Calculated properties

1. LaIr3B2 [P6/mmm], (10-11) surface, ending in half a plane of Ir over B: r2SCAN work function 3.49 eV
2. CuMnHfSe4 [Imma], (110) surface, ending in MnHfSe4 over Cu: r2SCAN work function 5.49 eV
3. Mg3Ti2Al18 [Fd-3m], (100) surface, ending in MgAl4 over 2 Al: r2SCAN work function 3.97 eV
4. (1 0 0) InLa3B surface [#221], LaIn termination above La2B: r2SCAN work function 2.77 eV
5. (0 0 1) Al3Au2Sr surface [#12], half a plane of Sr termination above Al: r2SCAN work function 3.00 eV
6. (1 0 0) ordered NiGe0.75Si0.25 surface [#11], GeSi termination above 4 Ni: r2SCAN work function 4.86 eV
7. ZnMnCrS4 [Imma], (011) surface, ending in Cr over Zn: r2SCAN work function 3.44 eV
8. (1 1 0) Ru3Ba2O9 surface [#197], O termination above Ru: r2SCAN work function 4.19 eV
9. (1 1 1) ZnNi4Zr surface [#216], 3 Ni termination above Zr: r2SCAN work function 4.91 eV
10. (1 1 0) SnNi6Y12 surface [#204], half a plane of Sn termination above YNi: r2SCAN work function 3.51 eV
11. (0 0 1) Pd3MgCa3 surface [#63], Ca termination above Pd: r2SCAN work function 2.89 eV
12. (0 1 1) Rh3Mg surface [#44], Rh termination above Rh and Mg: r2SCAN work function 4.89 eV
13. (1 0 0) CoFe2Ge surface [#216], FeCo termination above FeGe: r2SCAN work function 3.88 eV
14. (10-10) NiAs-type VP surface [#194], P termination above 2 V: r2SCAN work function 5.01 eV
15. (0 0 1) PtIrNiTi surface [#47], TiIr termination above NiPt: r2SCAN work function 5.06 eV
16. (0 0 1) Ir2LaB2C surface [#139], B termination above 2 Ir: r2SCAN work function 5.43 eV
17. (0 1 0) AuCuRhMg surface [#47], MgAu termination above RhCu: r2SCAN work function 3.99 eV
18. (11-21) ZnPdDy surface [#189], 2 Pd termination above 2 Dy: r2SCAN work function 3.42 eV
19. (0 1 0) Zn3Ni2Ca4 surface [#12], Zn3Ni2Ca4 termination above Zn3Ni2Ca4: r2SCAN work function 3.00 eV
20. Sc4Ir3Zn [R-3m], (01-12) surface, ending in IrZn over 2 Sc: r2SCAN work function 4.00 eV
21. (1 0 2) CaSiP2 surface [#92], P termination above 3 Ca (out of Ca3Si), CaSi (out of Ca3Si) and P: r2SCAN work function 4.16 eV
22. (0001) Ir3SmB2 surface [#191], half a plane of SmB2 termination above 3 Ir: r2SCAN work function 3.06 eV
23. Tb3InN [Pm-3m], (100) surface, ending in Tb2N over TbIn: r2SCAN work function 3.15 eV
24. (10-10) Au2Th surface [#191], Au termination above Au: r2SCAN work function 4.22 eV